DFT-PBE gives a two-dimensional (2D) nanosheet of Ga4Te2SeS (remark: doubtful) an electron affinity of 4.00 eV.

DFT (LDA) predicts that the (10-11) surface of ScInO3 (space group R-3) (13.2 Å film) has an electron affinity of 4.02 eV.

HSE03 predicts that a two-dimensional (2D) nanosheet of BAs (space group P63/mmc) (layer number N = 1) has an electron affinity of 4.06 eV.

DFT-HSE06 predicts that AlB3N4 (11-20) (space group P3m1) (5.4 Å slab) has an electron affinity of 2.64 eV.

DFT-PBEsol predicts that InGaAl2N4 (100) (space group I-4) (4.6 Å slab) has an electron affinity of 3.54 eV.

PW91 gives TiO2 (10-11) (space group P6222) (7.8 Å slab) an electron affinity of 4.51 eV. As measured, TiO2 (rutile, P42/mnm) has an electron affinity of 3.9 eV (approximate).

DFT-PBEsol predicts that the (010) surface of MgCd3S2Se2 (space group Cm) (8.4 Å film) has an electron affinity of 4.19 eV.

DFT-PBEsol gives SiGe (001) (space group Pmma) (slab thickness 22.2 Å, H-passivated) an electron affinity of 3.90 eV.

HSE06@PBE gives a neutral Sn vacancy in a sheet of SnS2 (36-atom cell) an electron affinity of 4.94 eV.

DFT-PBEsol predicts that Sn2GeSi (11-20) (space group P3m1) (slab thickness 6.4 Å, H-passivated) has an electron affinity of 3.49 eV.

r2SCAN+D4 gives a (11-20) film of Al4PAs2Sb (about 8 Å thick (on the ordered crystal's own axes)) an electron affinity of 4.19 eV.

HSE06@PBE predicts that a two-dimensional (2D) nanosheet of HfZrSeS5 (space group Pm) (2-layer slab) (remark: doubtful: the step to a band edge, which was taken from another method's bands, may not hold here) has an electron affinity of 4.37 eV.

DFT-PBEsol gives the (11-20) surface of MgCdSe2 (space group R3m) (4.3 Å film) an electron affinity of 3.66 eV.

DFT-r2SCAN predicts that the (001) surface of KSbS2 (space group C2/c) (5.9 Å film) has an electron affinity of 3.34 eV.

DFT-PBEsol gives SiGe2N4 (010) (space group P21/m) (6.0 Å slab) an electron affinity of 4.79 eV.

DFT-PBEsol predicts that Ge5Si (11-20) (space group P3m1) (slab thickness 8.1 Å, H-passivated) has an electron affinity of 3.51 eV.

DFT-PBEsol gives In2AsSb (11-20) (space group P3m1) (8.9 Å slab) an electron affinity of 3.94 eV.

DFT (LDA) predicts that In2AlP3 (010) (space group Cc) (10.5 Å slab) has an electron affinity of 4.04 eV.

DFT-PBEsol predicts that a two-dimensional (2D) nanosheet of CrGaS2Br2 (space group Pmm2) (layer number N = 1) has an electron affinity of 5.46 eV.

DFT (LDA) predicts that GeSi2C2Sn (11-20) (space group P3m1) (3.5 Å slab) has an electron affinity of 4.33 eV.

DFT-PBEsol gives tetragonal SiS2 (110) (space group I-42d) (6.0 Å slab) an electron affinity of 4.52 eV.

r2SCAN+D3(BJ)-ATM gives monoclinic Cu2GeS3 (010) (space group Cc) (5.7 Å slab) an electron affinity of 5.28 eV.

HSE06@PBE predicts that a sheet of SnPtS2Se2 has an electron affinity of 4.45 eV.

DFT (LDA) predicts that a two-dimensional (2D) nanosheet of SnO (space group Pmn21) (4-layer slab) has an electron affinity of 3.76 eV. When SnO (P4/nmm) is measured, the electron affinity is 3.8 eV (printed film about 4 nm thick, UPS).

DFT-r2SCAN predicts that Si4C3Ge (010) (space group Cm) (6.4 Å slab) has an electron affinity of 4.25 eV.

PBE+D3(BJ) gives a two-dimensional (2D) nanosheet of skippenite (Bi2Se2Te) (space group R-3m) (2-layer slab) an electron affinity of 4.78 eV.

DFT (LDA) gives a (001) film of RbF (about 11 Å thick) an electron affinity of 0.92 eV.

DFT-PBE gives monoclinic HfO2 (001) (10.6 Å slab) an electron affinity of 2.86 eV. Measurements on HfO2 (phase not stated) find an electron affinity of 2.5 eV.

DFT (LDA) gives In2GaAlP4 (010) (space group Cm) (10.0 Å slab) an electron affinity of 4.22 eV.

DFT-PBEsol predicts that a two-dimensional (2D) nanosheet of Pt3S3Te2Se (remark: doubtful) has an electron affinity of 3.80 eV.

DFT-r2SCAN gives 3C-SiC (110) (space group F-43m) (slab thickness 9.3 Å, H-passivated) an electron affinity of 2.90 eV.

DFT-PBE gives a neutral chromium-on-silicon antisite in a sheet of CrSiTe3 (periodic cell with 30 atoms) (remark: doubtful) an electron affinity of 4.80 eV.